At the DFT-r2SCAN level, Ga1 Ir3 La4 (Pmm2) shows a volume-specific absorption cross-section σ$_{abs}$/V of a small sphere in H₂O (400–700 nm) of 14 μm²/μm³ and a volume-specific absorption cross-section σ$_{abs}$/V of a small sphere in H₂O (700–1350 nm) of 4.7 μm²/μm³.